{"formula": "interstitial O near the polar-face SiO2/4H-SiC interfaces, model 3", "case": "2.8 Å from interface 1 on the amorphous SiO2 side, Si face (0001) of 4H-SiC, q = 0: 2 Si bonds, q = -2: 2 Si bonds", "xc": "r²SCAN", "remark": "one site in one model; shallow levels aren't counted; the defect moves or rebonds away from this site", "favored charge state with the Fermi energy at the 4H-SiC VBM [e]": 0.00, "q(E_F = E_C), 4H-SiC [e]": -2}